DFT results

compound & symmetry & functional & result \\
\hline
Y6RuGa2 & P-62m & r2SCAN meta-GGA & electrons per atom (filled shells, Ga 4p) 2.6; band centre from the Fermi level (filled shells, Ga 4p) -1.38 eV \\
Mo5Al & C2/m & r2SCAN meta-GGA & volume 15 Å³ per atom \\
EuAmZrTiO6 & F-43m & r2SCAN+U & nearest neighbours (Ti–O) 1.96 Å; nearest neighbours (Zr–O) 2.07 Å; nearest neighbours (Am–O) 2.85 Å; nearest neighbours (Eu–O) 2.85 Å \\
antiperovskite Nd3SnN & Pm-3m & r2SCAN+rVV10 & electrons per atom (filled shells, Nd 5d) 2.0; band centre from the Fermi level (filled shells, Nd 5d) -2.28 eV; electrons per atom (filled shells, Sn 5s) 1.4; band centre from the Fermi level (filled shells, Sn 5s) -7.66 eV; electrons per atom (filled shells, Sn 5p) 3.0; band centre from the Fermi level (filled shells, Sn 5p) -2.37 eV \\
CuHf2F11 & C2/c & r2SCAN meta-GGA & elastic constant (C46) -5.2 GPa \\
Na3BiNp2Se6 & C2/m & r2SCAN+rVV10 & formation energy -1.4 eV per atom \\
Ca2LaAl9 & R-3m & r2SCAN meta-GGA & reflectance (450 nm) 64 %; reflectance (550 nm) 64 %; reflectance (633 nm) 69 %; reflectance (650 nm) 68 % \\
C15H10BrFO & P-1 & r2SCAN+rVV10 & electrons per atom (filled shells, C 2p) 2.8; band centre from the valence band top (filled shells, C 2p) -4.79 eV; electrons per atom (filled shells, H 1s) 0.7; band centre from the valence band top (filled shells, H 1s) -5.78 eV; electrons per atom (filled shells, O 2p) 4.6; band centre from the valence band top (filled shells, O 2p) -2.95 eV \\
Ag7Te2S2 & C2/m & r2SCAN meta-GGA & mean Bader charge (Ag) 0.28 e; mean Bader charge (Te) -0.30 e; mean Bader charge (S) -0.68 e \\
V4Rh5Pt4 & I4/m & r2SCAN meta-GGA & shear modulus 115 GPa; Young's modulus 300 GPa; Poisson ratio 0.30; density 13.7 g/cm³; hydrostatic bulk modulus 253 GPa; universal anisotropy index 0.59 \\
CaNi2Al9 & P6/mmm & r2SCAN meta-GGA & formation energy -0.4 eV per atom \\
SrAg(CO3)2 & C2/c & r2SCAN meta-GGA & mean electron effective mass 3.80 electron masses \\
RbLuGeS3 & P2_1/m & r2SCAN+rVV10 shifted to the HSE06 gap & refractive index at 589 nm (at 15° from c) 2.36; refractive index at 589 nm (at 36° from a) 2.65; refractive index at 589 nm (along b) 3.24 \\
Pr2SiO4(CN2) & P-1 & r2SCAN meta-GGA & elastic constant (C44) 25.7 GPa; elastic constant (C55) 45.5 GPa; elastic constant (C66) 55.0 GPa; elastic constant (C14) 20.3 GPa; elastic constant (C15) 10.4 GPa; elastic constant (C16) 14.4 GPa \\
Li9SrCd3 & C2/m & r2SCAN meta-GGA & plasma frequency 4.15 eV; rms Fermi velocity 6.23 ×10⁵ m/s; resistivity times mean free path 19.3 ×10⁻¹⁶ Ω m²; lowest plasma frequency 3.70 eV; highest plasma frequency 4.84 eV; resistivity times mean free path along best axis 15.8 ×10⁻¹⁶ Ω m² \\
TlLa(CO3)2 & C2/c & r2SCAN shifted to the HSE06 gap & refractive index at 589 nm (at 22° from c) 1.72; refractive index at 589 nm (along b) 1.84; refractive index at 589 nm (at 45° from a) 1.87 \\
Ni6GeSb & P4/mmm & r2SCAN meta-GGA & states at the Fermi level per eV per atom of its element (Ni 3d) 0.48; states at the Fermi level per eV per atom of its element (Ge 4s) 0.007; states at the Fermi level per eV per atom of its element (Ge 4p) 0.24; states at the Fermi level per eV per atom of its element (Sb 5s) 0.009; states at the Fermi level per eV per atom of its element (Sb 5p) 0.36 \\
Ca3Mg & Cmcm & r2SCAN meta-GGA & nearest neighbours (Ca–Mg) 3.43 Å \\
meyerhofferite (CaB3O3(OH)5·H2O) & - & r2SCAN+rVV10 & elastic constant (C45) 8.8 GPa; elastic constant (C46) -6.2 GPa; elastic constant (C56) -2.7 GPa \\
BaCaIr2N2 & P-4m2 & r2SCAN meta-GGA & bulk modulus 121 GPa \\
AgHg2InSe4 & I-42m & HSE06 + spin-orbit coupling & hole mass in the heaviest direction 0.80 m_e; hole density of states mass 0.60 m_e; effective density of valence states at 300 K 1.2e+19 per cm³ \\
CdMnPa2O8 & C2 & r2SCAN meta-GGA & distance to the next valence band of its spin 0.16 eV \\
Zr2O(AsO4)2 & C2/m & r2SCAN shifted to the HSE06 gap & refractive index at long wavelengths 1.80; electronic permittivity 3.25; refractive index at 589 nm 1.83; birefringence at long wavelengths 0.028; birefringence at 589 nm 0.029; Abbe number 45 \\
SrCuMgF6 & P-31c & r2SCAN meta-GGA & density 3.86 g/cm³ \\
Hf4RhCu & P4/mmm & r2SCAN meta-GGA & colour CIELAB (L*) 78; colour CIELAB (a*) 1; colour CIELAB (b*) 1; colour CIELAB (C*) 1 \\
Y3Mg3Ir2Ag & P-62m & r2SCAN meta-GGA & shear modulus 30.7 GPa; Young's modulus 82.3 GPa; Poisson ratio 0.34; density 7.22 g/cm³; hydrostatic bulk modulus 85.7 GPa; universal anisotropy index 0.16 \\
Sr2NiAgAs4 & Amm2 & r2SCAN meta-GGA & nearest neighbours (Ni–As) 2.42 Å; nearest neighbours (Ag–As) 2.54 Å; nearest neighbours (Sr–As) 3.14 Å \\
ScMg5 & Cmmm & r2SCAN meta-GGA & elastic constant (C44) 39.2 GPa; elastic constant (C55) 38.1 GPa; elastic constant (C66) 51.5 GPa \\
ordered Sr1.5Ca0.5Pt & C2/m & r2SCAN meta-GGA & electrons per atom (filled shells, Pt 5d) 9.6; band centre from the Fermi level (filled shells, Pt 5d) -2.79 eV \\
Sc2HfAl6 & P6/mmm & r2SCAN meta-GGA & states at the Fermi level per eV per atom of its element (Sc 3d) 0.53; states at the Fermi level per eV per atom of its element (Hf 5d) 0.57; states at the Fermi level per eV per atom of its element (Al 3p) 0.14 \\
C7H10N6O8S & P-1 & r2SCAN+rVV10 & electrons per atom (filled shells, N 2p) 2.8; band centre from the valence band top (filled shells, N 2p) -7.37 eV; electrons per atom (filled shells, S 3p) 4.4; band centre from the valence band top (filled shells, S 3p) -1.02 eV \\
BaUZrS6 & P-31c & r2SCAN+rVV10 & mean Bader charge (Ba) 1.58 e; mean Bader charge (U) 2.20 e; mean Bader charge (Zr) 2.19 e; mean Bader charge (S) -1.00 e \\